Calculated properties

* Ge₅C (No. 44): PBE density of states N(E) averaged over approximately EF ± 0.2 eV 0.080 states/eV per atom
* ordered W₀.₈Mo₀.₂N (No. 187): PBE density of states N(E) averaged over approximately EF ± 0.2 eV 0.519 states/eV per atom
* WMoN (No. 160), pressure: 6 GPa: PBE density of states N(E) averaged over approximately EF ± 0.2 eV 0.541 states/eV per atom, average Fermi velocity 4.070 10⁵ m/s
* NaAlSi (No. 129): PBEsol density of states N(E) averaged over approximately EF ± 0.2 eV 0.141 states/eV per atom
* ZrTiNbN₃ (No. 107): PBEsol density of states N(E) averaged over approximately EF ± 0.2 eV 0.436 states/eV per atom
* Ge₃S₂Se₂Te₂ (No. 12): rev-vdW-DF2 density of states N(E) averaged over approximately EF ± 0.2 eV 0.445 states/eV per atom
* BaCd₂Sb₂ (No. 164): WC (remark: doubtful) density of states N(E) averaged over approximately EF ± 0.2 eV 0.047 states/eV per atom
* NbRuNiSi₂ (No. 119), using the ZrRuNiSi₂ cell parameters: PBEsol density of states N(E) averaged over approximately EF ± 0.2 eV 0.596 states/eV per atom
* NbSe₂ (No. 166): GFN1-xTB (tight binding) density of states N(E) averaged over approximately EF ± 0.2 eV 1.192 states/eV per atom, average Fermi velocity 2.048 10⁵ m/s
* bcc Fe: PW91 density of states N(E) averaged over approximately EF ± 0.2 eV 0.990 states/eV per atom, average Fermi velocity 3.962 10⁵ m/s, spin polarisation near the Fermi level 45.08 %, largest local spin magnetic moment μ_spin 2.155 μB [experiment: ordered moment 2.175 μB (α, for Fe, 300 K, spin moment)]
* TiSnP₂I₂ (No. 6), using the HfSnP₂I₂ cell parameters: PBE+D3(BJ) density of states N(E) averaged over approximately EF ± 0.2 eV 0.388 states/eV per atom
* AlBAsSb (No. 160), biaxially strained by +0.75% in the (0001) plane: PW91 density of states N(E) averaged over approximately EF ± 0.2 eV 0.146 states/eV per atom
* NbReSe₄ (No. 187): r2SCAN+rVV10 density of states N(E) averaged over approximately EF ± 0.2 eV 0.742 states/eV per atom
* TaTi₃Si₄ (No. 47): PBEsol density of states N(E) averaged over approximately EF ± 0.2 eV 0.597 states/eV per atom
* HfCd (No. 129): LAK density of states N(E) averaged over approximately EF ± 0.2 eV 0.405 states/eV per atom, average Fermi velocity 5.517 10⁵ m/s
* ZrTiC2 (Pmmn): PBE density of states N(E) averaged over approximately EF ± 0.2 eV 0.158 states/eV per atom
* MnZn3 (P63/mmc): LDA density of states N(E) averaged over approximately EF ± 0.2 eV 0.442 states/eV per atom, spin polarisation near the Fermi level -18.55 %, largest local spin magnetic moment μ_spin 2.623 μB [experiment: MnZn3 (α): ordered moment 2.5 μB (for Mn, neutron diffraction)]
* Hf₃C₂ (No. 194): r2SCAN+SOC (remark: doubtful) density of states N(E) averaged over approximately EF ± 0.2 eV 0.230 states/eV per atom
* HfNb₂WN₄ (No. 25), biaxially strained by +1% in the (001) plane: PBE density of states N(E) averaged over approximately EF ± 0.2 eV 0.195 states/eV per atom
* CaRuO₂Te (No. 123): WC density of states N(E) averaged over approximately EF ± 0.2 eV 0.634 states/eV per atom
* Sc₂AgTiN₄ (No. 187), biaxially strained by -0.5% in the (0001) plane: PBEsol density of states N(E) averaged over approximately EF ± 0.2 eV 0.183 states/eV per atom, strain energy 0.709 meV/atom, average in-plane stress (σxx + σyy)/2 (tensile > 0) -1.687 GPa
* PbPt₃S₄ (No. 47): PBE density of states N(E) averaged over approximately EF ± 0.2 eV 0.405 states/eV per atom
* Cu3Au-type Pt₃Sn, pressure: 8 GPa: LDA density of states N(E) averaged over approximately EF ± 0.2 eV 0.282 states/eV per atom, average Fermi velocity 3.307 10⁵ m/s
* TaNbN (No. 156), +0.5% [0001] uniaxial strain: PBEsol density of states N(E) averaged over approximately EF ± 0.2 eV 0.380 states/eV per atom, average Fermi velocity 6.441 10⁵ m/s, strain energy 0.245 meV/atom, tension-positive uniaxial stress 1.590 GPa